Formula; System; Method; Remark; Oxygen-17 quadrupolar coupling C_Q [MHz]
amorphous form of InGaZnO4; "O atom (bonded to 1 Ga and 2 Zn; 3.22 Å from the defect) at an O vacancy (charge +2; the missing O was bonded to 2 In and 1 Zn; nearest metals Zn at 2.0 Å, In at 2.1 Å, In at 2.3 Å, Zn at 2.7 Å and Zn at 3.1 Å)"; HSE06 on r2SCAN geometries; "such values missed their lab check; a learned potential made the glass"; 5.14